First-principles data

We ran DD-RSH-CAM with spin-orbit coupling on monoclinic AlGaBiYO6 (P2_1, No. 4) and found that its calculated VBM–CBM gap is 4.76 eV.
We ran DFT (r2SCAN) on ZnBeS2 (Pmn21) and found that its formation energy from the elements is -1.08 eV/atom.